Within DD-PBE0 on HSE06 geometries, a phosphorus-for-oxygen substitution in B1 magnesium oxide (charge 0, spin 1/2, about D3d symmetry, nucleus: Mg with 5 O at 1.95 to 2.18 Å and 1 P at 2.31 Å, 2.31 Å from the atom with the most spin, mean of 6 alike) is found to have a ²⁵Mg NQCC of -11.6 MHz and a site spin magnetisation (Voronoi-cell integration) of 0.026 electrons.